Computed values

MnCo3Ir12 [#123] by r²SCAN → N(EF) with SOC 0.96 per eV per atom, cohesive energy Ec including the spin-orbit interaction 5.90 eV per atom
La3PuO4Cl4 [#25] by r²SCAN+U → mean atomic volume 19.4 Å^3/atom